Simulation summary

PdAlSb (F-43m, No. 216) | optPBE-vdW | bulk modulus B0 89 GPa
KNa₂AuS₂ (Pnnm, No. 58) | GGA-PBEsol | bulk modulus B0 15 GPa
PdAuNiSn (P3m1, No. 156) | GGA-PBEsol | bulk modulus B0 124 GPa
Lu₄Au₃Li (P4/mmm, No. 123) | r²SCAN | bulk modulus B0 68 GPa
NiPdAg2O4 (P2/m) | GGA-PBEsol | bulk modulus B0 134 GPa
Ga₄GeSb₂Te (I-42m, No. 121) | PET-MAD-S 1.6 (machine-learned potential) | bulk modulus B0 50 GPa
V3Te2 (I4/mmm) | HSE06+D3(BJ) | bulk modulus B0 88 GPa
PbSi₃Ge₈ (P1, No. 1) | GGA-PBEsol | bulk modulus B0 66 GPa